{"compound": "clean β-Ga2O3(010) surface", "system": "C atom (in C2H6Ga; bonded to 3 H and Ga; C-Ga 1.97 Å) of reacted GaMe3 (split into C2H6Ga (on O) and CH3 (on Ga)), surface concentration Γ = 0.73 nm⁻²", "method": "r²SCAN on r²SCAN+rVV10 geometries", "remark": "the surface is metastable, as it has a lower form; other products may be lower", "Q_Bader of C (ground state) [e]": -0.49, "Bader charge of C with the core hole (hole charge included) [e]": -1.25, "change in adsorbate Bader electron population from the ground state to the core-hole state (overestimates electron transfer)": 0.19}
{"compound": "reactant complex of the gas-phase silylation Ru(Me-amd)2(CO)2 + SiH2Cl2 → Ru(Me-amd)(SiHCl2)(CO)2 + HMe-amd", "system": "singlet; HMe-amd: N,N'-dimethylacetamidine, Me-amd: N,N'-dimethylacetamidinate", "method": "ωB97X-D3(BJ)", "entropy relative to the separated reactants at 298 K and 1 bar [J/(mol K)]": -196.7, "r_N–Si (extra reactant–reactant bond) [Å]": 2.25, "order of the additional nitrogen-silicon bond between the two reacting species from Mayer analysis": 0.35, "Hirshfeld charge of the first reactant fragment [e]": 0.25}
{"compound": "silicon (Si)", "space_group": "Fd-3m", "system": "cleavage fracture on a (111) plane decorated with P_Si substitutional defects, 1 P per 2 primitive in-plane unit cells (planar density 3.9 × 10¹⁴ cm⁻²), electrically neutral cell, fracture plane between layers initially 2.36 Å apart", "method": "PBEsol on rescaled r²SCAN geometries", "remark": "not checked against measurements", "change in rigid work of separation per P atom relative to the pure crystal [eV]": -1.39, "maximum traction under rigid separation (estimated at the r2SCAN peak-traction opening) [GPa]": 17.5, "relative change in peak traction compared with the pure crystal, estimated at the r2SCAN peak opening [%]": -18.2}
{"compound": "Nb4N3", "space_group": "I4/mmm", "system": "Os(Nb) defect, energetically preferred site among the inequivalent ones", "method": "optB86b-vdW on r²SCAN geometries", "remark": "not checked against measurements", "heat of solution of osmium (references: bulk Os and bulk Nb) [eV]": 2.92}
{"compound": "amorphous InGaZnO4 of low density (5.24 g/cm³)", "system": "nearest metal to an H on metal at an O vacancy holding two H (charge 0)", "method": "r²SCAN ΔSCF", "remark": "not checked against measurements; a learned potential made the glass; some sites include a lasting rearrangement of the glass", "Ga 2p binding energy minus its mean value in the defect-free film (averaged over 9 Ga sites) [eV]": 0.14, "Ga 2p XPS binding-energy shift from the element's average in the defect-free film (lowest of 9 sites occupied by Ga) [eV]": -0.09, "highest Ga 2p core-level shift among 9 Ga sites, relative to the mean Ga 2p binding energy of the defect-free film [eV]": 0.28, "1-sigma scatter of the Ga 2p core-electron binding energy shift (ΔCEBE) across 9 sites where the atom concerned is gallium [eV]": 0.15}
{"compound": "a-SiO2 with 4.1 surface OH sites per nm²", "system": "band of the Si-O stretch of OH bonded to Si (mixed with the bend of OH bonded to Si; motion of the slab's own bonds; the higher in wavenumber of 2 such; one mode per cell) at the reacting site before the step O-SiHCl2* + H2O → O-SiHCl(OH)* + HCl (earlier: SiHCl3 binds at O-H and loses Cl as HCl), simulation cell of 1.5 nm²", "method": "rev-vdW-DF2", "remark": "not checked against measurements; one small patch, and a learned potential made the glass", "infrared intensity I_⊥ (per cell, field perpendicular to the surface plane) [km/mol]": 1.5}
{"compound": "polar orthorhombic (Pca21) HfO2 with Si on 3.12% of the cation sites and Ce on 3.12% of the cation sites", "system": "stress-free, one quasi-random Hf30SiCeO64 cell, uniform polarization reversal with the polar and spacer layers swapping roles", "method": "r²SCAN+rVV10", "remark": "not checked against measurements", "E_reversed − E_initial (dopants fixed in place) [meV per formula unit]": 1.1, "P_s along c (ΔP/2) [μC/cm2]": 47.9}
{"compound": "HfSSe (Se-Hf-S from the bottom) on GaSe bilayer in AbbA CaB stacking", "system": "stacking listed bottom to top, anions in uppercase, layers strained to a common in-plane lattice constant", "method": "rev-vdW-DF2", "remark": "not checked against measurements", "Δφ (electrostatic potential in vacuum, above minus below) [mV]": 76.6, "rigid-layer shear mode frequency [cm⁻¹]": 11.3, "interlayer breathing mode of rigid layers [cm⁻¹]": 26.0}